formula, space group, theory, Voigt–Reuss–Hill shear modulus [GPa], isotropic Young's modulus in the Voigt–Reuss–Hill (VRH) scheme [GPa], ΔE_mix vs. C2/m Cs2CaZn2S4 and C2/m Cs2CaZn2Se4 [meV per atom], Hill-averaged Poisson ratio, longitudinal sound velocity vl (polycrystalline) [km s⁻¹], S-wave velocity of the polycrystalline material [km s⁻¹]
CaCs2SSe3Zn2, "Cm, no. 8", DFT (r2SCAN), 17.53, 43.49, 8.255, 0.240, 3.384, 1.979